DFT results

We ran LAK on RhTa6Sb in P-4m2, No. 115 and found that its density of states within about 0.4 eV of the Fermi level is 0.650 states/eV per atom. We ran rev-vdW-DF2 on HfMoSb in I4/mmm and found that its density of states within about 0.4 eV of the Fermi level is 0.369 states/eV per atom. When Sc4AsTeSe3 in Cm, No. 8 is calculated with WC, the density of states within about 0.4 eV of the Fermi level is 0.367 states/eV per atom. We ran rev-vdW-DF2 on a Ta dopant on a Ge site in C11b MoGe2 (site fraction 1/18) and found that its density of states within about 0.4 eV of the Fermi level is 0.288 states/eV per atom. We ran hybrid DFT (HSE06) on a Fe dopant on a Mo site (next to 4 Se and 2 Te) in MoTaSe3Te in Pmm2, No. 25 (25% Fe-doped) and found that its density of states within about 0.4 eV of the Fermi level is 0.376 states/eV per atom. We ran DFT (PBEsol) on Ca3MgAg2Tl6Al3 in F222 and found that its density of states within about 0.4 eV of the Fermi level is 0.331 states/eV per atom. We ran DFT (PBEsol) on a S dopant on a Se site in TiSe in P-6m2, No. 187 (site fraction 1/18) and found that its density of states within about 0.4 eV of the Fermi level is 0.357 states/eV per atom. We ran MS2 on RhMo2Ti3 in P4/mmm, No. 123 and found that its density of states within about 0.4 eV of the Fermi level is 1.019 states/eV per atom. We ran DFT (PBEsol) on a neutral F vacancy (4-fold site) in Cs2KCdF6 in C2/m (30-atom cell) and found that its density of states within about 0.4 eV of the Fermi level is 0.533 states/eV per atom. When a S dopant on a Se site (site 2 of 4) in Pt3TaSe8 in P-3m1, No. 164 (site fraction 1/24) is calculated with HISS, the density of states within about 0.4 eV of the Fermi level is 0.146 states/eV per atom. We ran DFT (PBEsol) on a Cr dopant on a Ti site in Ti2CaO4 in Cmcm, No. 63 (site fraction 1/12) and found that its density of states within about 0.4 eV of the Fermi level is 0.417 states/eV per atom, its spin polarisation near the Fermi level is -9.11 %, its net spin moment of the cell is 0.710 μB and its largest spin moment on one atom is 2.004 μB. We ran hybrid DFT (HSE06) on a Ru dopant on a Mo site in Al3MoW2N6 in P3m1, No. 156 (site fraction 1/4) (remark: doubtful: the cells may differ in a second way, such as a distortion that only some of them made, so their differences needn't come from the stated change) and found that its density of states within about 0.4 eV of the Fermi level is 0.131 states/eV per atom, its spin polarisation near the Fermi level is -5.77 %, its net spin moment of the cell is 3.207 μB and its largest spin moment on one atom is 0.451 μB.